| Crystal | Symmetry | Case | Method | Remark | Calculated energy gap [eV] |
|---|---|---|---|---|---|
| CaLaPdCu | Amm2 | - | HSEsol | - | 0.0 |
| RuWV2Ta2 | P4mm, #99 | - | HSE06 hybrid DFT | - | 0.0 |
| CaCu5 | F-43m | on the lattice of LaCu5 | DFT (PBEsol) | - | 0.0 |
| Th2NAsO | P3m1 | +1.5% biaxial strain in the (0001) plane, other dimensions held | SCAN+rVV10 | - | 1.2 |
| Cu3AsTe4 | I-42m | +2% uniaxial strain along [100], other dimensions held | HSE06 hybrid DFT | - | 0.0 |
| PdYLiSi | F-43m, #216 | - | PBE0 | - | 1.5 |
| Sr2MnSnO6 | I4/m | +2.4% biaxial strain in the (001) plane | HSE06 hybrid DFT | - | 1.6 |
| ZrTa2C3 | Immm, #71 | - | DFT (PBEsol) | - | 0.0 |
| ordered Cd0.8Hg0.2Se | I-4m2, #119 | - | DFT (PBEsol) | doubtful: the gap is so narrow that the bands may be crossed or inverted | 0.1 |
| Li6NO5I | F-43m, #216 | - | vdW-DF2 | - | 3.4 |
| Sc2La4O9 | P3m1, #156 | - | HSE06 hybrid DFT | - | 4.7 |
| VCu3 | Fm-3m | - | DFT (PBEsol) | - | 0.0 |
| Sr5BaS2Se4 | C2/m, #12 | - | evGW0@r2SCAN | - | 3.7 |
| Cd2BaRb2O4 | C2/m, #12 | - | DSH | - | 4.1 |
| Mo3S4Se2 | P3m1, #156 | - | HISS | - | 0.0 |
| Zn2CaP2 | P-3m1, #164 | +3% uniaxial strain along [11-20] | WC | - | 0.4 |